1. Mg3CdF8 (space group Immm, No. 71): TPSSh (remark: doubtful: it includes the strain energy of another functional's geometry) ΔE_mix vs. P42/mnm MgF2 and P42/mnm CdF2 28.14 meV atom⁻¹